First-principles data

formula, symmetry, system, functional, remark, result
CsZnI3, "Cmc21, no. 36", -, DD-r2SCANH, -, calculated band-gap energy 5.65 eV
TaSi, "Pnma, no. 62", "+1% uniaxial strain along [001], other dimensions held", DFT-r2SCAN, without LO-TO splitting, highest phonon wavenumber at q = 0 (without LO–TO splitting) 444 cm^-1
Hg2SnGeAsP3, "P1, no. 1", -, DFT-r2SCAN, -, density 6.411 g/cm3; average nearest-neighbor distance 2.433 Å; length of lattice vector a 5.865 Å; b lattice parameter 5.891 Å; lattice parameter c 7.038 Å; mean separation ⟨d⟩ between phosphorus and its 4 closest neighbors 2.501 Å
PbPdPt2O6, "Cmmm, no. 65", -, GAM, -, min. optical phonon freq. at Γ (imag. as negative) 71.10 cm^-1
YAgIn5, "P4/mmm, no. 123", -, DFT-r2SCAN, -, average volume per atom 24.6 Å³/atom
B19 VPt, -, +4.5% uniaxial strain along [001], rVV10, -, calculated band-gap energy 0.00 eV
Y2Si3Al3, "Pmmm, no. 47", -, DFT-HSE06, without LO-TO splitting, highest phonon wavenumber at q = 0 (without LO–TO splitting) 309 cm^-1
ZnNbF6, "P312, no. 149", at 5 GPa, DFT-r2SCAN, -, volume change -7.382 %
NbFe4, "I4/mmm, no. 139", -, PET-OMat-S (machine-learned potential), -, min. optical phonon freq. at Γ (imag. as negative) 132.1 cm^-1
CrNi3Zn2, P4/mmm, on the lattice of MoNi3Zn2, DFT-PBEsol, -, min. optical phonon freq. at Γ (imag. as negative) 101.1 cm^-1
ordered Cs2S0.5Te0.5, "R-3m, no. 166", -, DFT-PBEsol, -, static relative permittivity 7.1
MgIn2SnAs4, "I-42m, no. 121", -, DFT (LDA), -, compression modulus 56 GPa